Formula  Space group  Functional  Result
hexagonal Ba$_2$In$_6$Ga$_3$  P-62m  r²SCAN  interband ε2 (0.5 eV) 46; interband ε2 (0.75 eV) 54; interband ε2 (1 eV) 44; interband ε2 (1.25 eV) 36; interband ε2 (1.5 eV) 32; interband ε2 (2 eV) 32
Cu6MgS6  R-3m  r²SCAN  interband ε2 (0.5 eV) 21; interband ε2 (0.75 eV) 6.2; interband ε2 (1 eV) 3.4; interband ε2 (1.25 eV) 2.4; interband ε2 (1.5 eV) 0.90; interband ε2 (2 eV) 1.8
Hf3Zn2Al4  C2/m  r²SCAN  interband ε2 (0.5 eV) 28; interband ε2 (0.75 eV) 23; interband ε2 (1 eV) 22; interband ε2 (1.25 eV) 21; interband ε2 (1.5 eV) 20; interband ε2 (2 eV) 18
rhombohedral Ba$_2$Pt$_6$AlP  R-3m  r²SCAN  interband ε2 (3 eV) 13; interband ε2 (5 eV) 5.4
La2Rh3  Cmce  r²SCAN  interband ε2 (0.5 eV) 48; interband ε2 (0.75 eV) 47; interband ε2 (1 eV) 40; interband ε2 (1.25 eV) 29; interband ε2 (1.5 eV) 31; interband ε2 (2 eV) 26
orthorhombic Ba$_2$GaSi$_3$  Fmmm  r²SCAN  interband ε2 (0.5 eV) 25; interband ε2 (0.75 eV) 25; interband ε2 (1 eV) 29; interband ε2 (1.25 eV) 15; interband ε2 (1.5 eV) 7.9; interband ε2 (2 eV) 6.0
tetragonal BaCu$_4$Se$_4$  I4/m  r²SCAN  interband ε2 (3 eV) 5.0; interband ε2 (5 eV) 7.6
tetragonal YPd$_7$Sb$_2$  I4/mmm  r²SCAN  interband ε2 (3 eV) 12; interband ε2 (5 eV) 7.1
orthorhombic YCuGa$_4$  Cmcm  r²SCAN  interband ε2 (0.5 eV) 102; interband ε2 (0.75 eV) 82; interband ε2 (1 eV) 59; interband ε2 (1.25 eV) 44; interband ε2 (1.5 eV) 34; interband ε2 (2 eV) 29
orthorhombic HfCuZn  Immm  r²SCAN  interband ε2 (0.5 eV) 28; interband ε2 (0.75 eV) 20; interband ε2 (1 eV) 23; interband ε2 (1.25 eV) 24; interband ε2 (1.5 eV) 22; interband ε2 (2 eV) 22
YCo2RuC  P4/mmm  r²SCAN  interband ε2 (3 eV) 15; interband ε2 (5 eV) 10
tetragonal Mg$_2$Pt$_5$Cu  I4/mmm  r²SCAN  interband ε2 (0.5 eV) 64; interband ε2 (0.75 eV) 44; interband ε2 (1 eV) 27; interband ε2 (1.25 eV) 24; interband ε2 (1.5 eV) 25; interband ε2 (2 eV) 21
tetragonal PrNi$_2$Sn$_2$  I4/mmm  r²SCAN  interband ε2 (3 eV) 11; interband ε2 (5 eV) 11
HPaRh3  Pm-3m  r²SCAN  interband ε2 (3 eV) 21; interband ε2 (5 eV) 18
tetragonal Co$_2$RuGa$_4$  I4/mmm  r²SCAN  interband ε2 (0.5 eV) 72; interband ε2 (0.75 eV) 38; interband ε2 (1 eV) 34; interband ε2 (1.25 eV) 25; interband ε2 (1.5 eV) 26; interband ε2 (2 eV) 16
Mg2Zn2Al3  C2/m  r²SCAN  interband ε2 (3 eV) 10; interband ε2 (5 eV) 1.9
orthorhombic Th$_3$In$_5$  Cmcm  r²SCAN  interband ε2 (0.5 eV) 60; interband ε2 (0.75 eV) 47; interband ε2 (1 eV) 42; interband ε2 (1.25 eV) 37; interband ε2 (1.5 eV) 30; interband ε2 (2 eV) 25
cubic LaZn$_3$Ti$_4$O$_{12}$  Im-3  r²SCAN+U  interband ε2 (0.5 eV) 1.7; interband ε2 (0.75 eV) 7.5; interband ε2 (1 eV) 0.96; interband ε2 (1.25 eV) 0.20; interband ε2 (1.5 eV) 0.02; interband ε2 (2 eV) 0.00
orthorhombic Er$_2$Ni$_2$Al  Immm  r²SCAN  interband ε2 (3 eV) 12; interband ε2 (5 eV) 6.0
YSc3Rh  Pmmn  r²SCAN  interband ε2 (0.5 eV) 42; interband ε2 (0.75 eV) 34; interband ε2 (1 eV) 28; interband ε2 (1.25 eV) 23; interband ε2 (1.5 eV) 22; interband ε2 (2 eV) 17
rhombohedral La$_3$Pt$_8$Bi  R3m  r²SCAN  interband ε2 (3 eV) 18; interband ε2 (5 eV) 9.3
tetragonal La$_2$Au$_3$Al$_4$Sn  P-4m2  r²SCAN  interband ε2 (0.5 eV) 57; interband ε2 (0.75 eV) 32; interband ε2 (1 eV) 26; interband ε2 (1.25 eV) 18; interband ε2 (1.5 eV) 17; interband ε2 (2 eV) 20
monoclinic Ta$_5$Mo  P2/m  r²SCAN  interband ε2 (0.5 eV) 134; interband ε2 (0.75 eV) 54; interband ε2 (1 eV) 23; interband ε2 (1.25 eV) 14; interband ε2 (1.5 eV) 12; interband ε2 (2 eV) 15
cubic ScMgPt$_2$  Fm-3m  r²SCAN  interband ε2 (0.5 eV) 73; interband ε2 (0.75 eV) 19; interband ε2 (1 eV) 7.5; interband ε2 (1.25 eV) 5.9; interband ε2 (1.5 eV) 6.2; interband ε2 (2 eV) 3.9